{"formula": "bixbyite In2O3", "sg": "Ia-3, no. 206", "case": "point defect Ar_i", "xc": "DFT (r2SCAN)", "Bader charge of the Ar atom (defect charge 0) [e]": -0.03}